At the r2SCAN+rVV10 level, NiCu2 in P-3m1 shows a density of states within about 0.2 eV of the Fermi level of 0.560 states/eV per atom and a mean Fermi velocity of 5.041 10⁵ m/s.
According to HISS, HfB in Cmcm has a density of states within about 0.2 eV of the Fermi level of 0.303 states/eV per atom and a mean Fermi velocity of 6.957 10⁵ m/s.
According to DFT-PBEsol, a W5Mo4(100) slab in I4/mmm (t_film = 14.1 Å) has a density of states within about 0.2 eV of the Fermi level of 0.820 states/eV per atom.
At the DFT-r2SCAN level, the (110) surface of Fe8Ni in I4/mmm (11.9 Å film) shows a density of states within about 0.2 eV of the Fermi level of 0.634 states/eV per atom, a spin polarisation near the Fermi level of -63.86 % and a largest spin moment on one atom of 3.065 μB.